DFT results

## Si-I, Te–vacancy pair, charge +1, spin 1/2, about Cs symmetry, nucleus: Si with 4 Si at 2.34 to 2.38 Å, 5.94 Å from the atom with the most spin, mean of 2 alike
DD-PBE0 on HSE06 geometries results
net spin on the atom (in its Voronoi cell): 0.022 electrons

## 4H-SiC (P63mc), interstitial Ni, 4H polytype, charge +1, spin 1/2, about Cs symmetry, nucleus: Ni with 4 C at 1.90 to 2.07 Å and 6 Si at 2.22 to 2.37 Å, part of the defect and with the most spin
PBEsol on HSE06 geometries results
net spin on the atom (in its Voronoi cell): 0.294 electrons